Computed values

Th-doped Ir Σ5 (210)[001] symmetric tilt grain boundary (fcc) (replacing Ir at the most compressed boundary site, coverage of one solute atom per 0.83 nm²) was studied in r2SCAN meta-GGA (remark: this method missed its lab check), where its solute binding energy relative to a substitutional site in bulk Ir, negative if bound equals -0.08 eV.